DFT results

PBEsol run on Zr3VN (C2/m) finished: electronic density of states near the Fermi level (within about 0.4 eV) = 0.895 states/eV per atom
r²SCAN run on ordered ZnS₀.₃₇₅Te₀.₆₂₅ (Pm, No. 6), substitutional aluminum impurity at the zinc site (Al_Zn) (site 6 of 8), 1 of 16 replaced finished: ΔE_sub = 0.98 eV